Computed values

crystal	symmetry	method	states at Fermi level with spin-orbit coupling [per eV per atom]
ordered Cs₀.₅Na₂.₅Au	Immm	r2SCAN	0.14
Sc₄Pt₂Sn	P6₃/mmc	r2SCAN	0.35
PtAuInTe3	Cmcm	r²SCAN+rVV10	0.36
Y₆SnTe₅	C2/m	r²SCAN+rVV10	0.47